DFT results

Formula & System & Method & Remark & QCC C_Q for Zn-67 [MHz] & Asymmetry parameter η of the electric field gradient tensor \\
\hline
amorphous InGaZnO4 & Zn atom (bonded to 4 O; 3.92 Å from the defect) at interstitial H (charge +1; as a hydroxyl; nearest metals Zn at 2.3 Å, Zn at 2.3 Å, Zn at 2.5 Å, In at 2.6 Å and Ga at 2.9 Å) & DFT-r2SCAN & such values missed their lab check; a learned potential made the glass & 23.8 & 0.85 \\